Formula & Symmetry & Functional & Remark & Energy of mixing from Au3InBi and Au3InSb in the P3m1 structure [meV/atom] \\
\hline
Au9In3BiSb2 & R3 & SevenNet-l3i5 (machine-learned potential) & doubtful: the cell and its end members may not have kept one structure & -3.778 \\